First-principles data

compound; space group; theory; LaAlO₃–YAlO₃ mixing energy (Imma endmembers as reference) [meV atom⁻¹]
LaYAl2O6; Imm2; GGA-PBEsol; 13.13